Simulation summary

MoRu3Si2, slab cut parallel to the (110) plane, about 8 Å thick, orientation given in the ordered crystal's axes, with cobalt in place of the outermost ruthenium by PBEsol => work function 4.77 eV
rhombohedral Ti (titanium) (R-3m, no. 166), (11-20) surface plane, t_film = 7.2 Å by optB86b-vdW => work function 3.46 eV [experiment: Ti (P63/mmc): work function 4.1 eV (polycrystal, preferred literature value)]
orthorhombic SrZnGa2 (Cmcm, no. 63), (001) surface plane, t_film = 10.1 Å by BEEF-vdW => work function 4.07 eV
cubic Ni2B (dinickel boride) (Fm-3m, no. 225), (110) surface plane, t_film = 8.5 Å by PBEsol => work function 5.07 eV
AgIn5, slab cut parallel to the (010) plane, approximately 13 Å thick, with Ga on the outermost In sites by PBEsol => work function 4.46 eV
tetragonal Sc5GaTe4 (I4/m, no. 87), (100) surface plane, t_film = 9.1 Å by r2SCAN => work function 3.29 eV
monoclinic TiSiGe (P2/c, no. 13), (001) surface plane, t_film = 8.4 Å by r2SCAN => work function 4.38 eV
CaIn2Ga2 (I4/mmm), (100) surface, 9.1 Å film by PBEsol => work function 4.05 eV
V3Cr5 (P4/mmm), (110) surface, 4.0 Å film by r2SCAN+rVV10 => work function 4.82 eV
tetragonal TiNi4Cu3 (I4/mmm, no. 139), (100) surface plane, t_film = 3.6 Å by r2SCAN => work function 4.68 eV
tetragonal BaAg4As2 (P4_2/mnm, no. 136), (001) surface plane, t_film = 10.7 Å by HISS => work function 4.12 eV
tetragonal HfNb2CN2 (I4mm, no. 107), (110) surface plane, t_film = 8.9 Å by r2SCAN+SOC => work function 2.91 eV
Cu5Al, (10-10) film, about 8 Å thick ({11-20} on the underlying hexagonal axes) by SOGGA => work function 4.55 eV
orthorhombic Sc7Ge2Te2 (Imm2, no. 44), (010) surface plane, t_film = 20.6 Å by r2SCAN+rVV10 => work function 3.82 eV
cubic YRhPdZn (F-43m, no. 216), (110) surface plane, t_film = 11.4 Å by HSE06 => work function 3.54 eV
tetragonal YCo2Ge2 (P4/nmm, no. 129), (100) surface plane, t_film = 8.0 Å by LDA => work function 4.38 eV